L10 PdMn in P4/mmm (+3.6% shear strain between [100] and [001]) was studied in LAK (remark: doubtful: the run may have ended in a false, metastable or unconverged electronic or spin state), where its density of states within about 0.4 eV of the Fermi energy equals 0.322 states/eV per atom. Ti3HfSi8 in C222 (-1% biaxial strain in the (001) plane) was studied in WC, where its density of states within about 0.4 eV of the Fermi energy equals 0.324 states/eV per atom.